First-principles data

fcc copper, neutral N in an interstitial position, 27-atom cell, μi = μi(pure element) by PBE+D4 (remark: doubtful: it includes the strain energy of another functional's geometry) -> defect formation enthalpy ΔHf 2.3 eV
magnesium zinc tin oxide MgZnSn₂O₆ (space group No. 146), neutral Mg on the Zn site, 40-atom cell, μi = μi(pure element) by DFT (LDA) (remark: doubtful: it includes the strain energy of another functional's geometry) -> defect formation enthalpy ΔHf -2.7 eV
RuAl2 (space group I4/mmm), neutral Ru vacancy, under -0.5% of biaxial strain in the (001) plane, 27-atom cell, Ru-rich by MACE-MPA-0 (machine-learned potential) -> defect formation enthalpy ΔHf 2.6 eV
HfS₄Si₄Zr₃ (space group No. 107), neutral vacancy on the Zr sublattice (site 2 of 2), 24-atom cell, μi = μi(pure element) by DFT-PBEsol (remark: doubtful) -> defect formation enthalpy ΔHf 4.8 eV
Ru2FeSn (space group Fm-3m), neutral Fe-on-Ru antisite, 32-atom cell, from the pure elements by DFT-PBEsol -> defect formation enthalpy ΔHf 0.1 eV
Al5P4As (space group Cm), neutral P vacancy (site 1 of 2), 30-atom cell, from the pure elements by SCAN (remark: doubtful: it includes the strain energy of another functional's geometry) -> defect formation enthalpy ΔHf 4.7 eV
C₂NbSi (space group No. 186), neutral vacancy on the C sublattice (next to 1 Nb and 3 Si), 32-atom cell, μi = μi(pure element) by DFT-PBE (remark: doubtful: it includes the strain energy of another functional's geometry) -> defect formation enthalpy ΔHf 1.3 eV
cobalt hafnium silicide Co₂HfSi₂ (space group No. 139), neutral vacancy on the Hf sublattice, 25-atom cell, μi = μi(pure element) by PET-OMat-S (machine-learned potential) -> defect formation enthalpy ΔHf 3.8 eV